Calculated properties

1. aqueous [Cu(C10H8N2)(H2O)2]⁺, distorted tetrahedral, singlet, ligand bound by 2 ring N; ligand, in any protonation state: 2,2′-bipyridine: ωB97M-V/SMD//B3LYP-D4 with no outer waters Wiberg bond order from Cu to the ligand's ring N 0.15, lowest Wiberg bond order from Cu to water 0.10, highest Wiberg bond order from Cu to water 0.11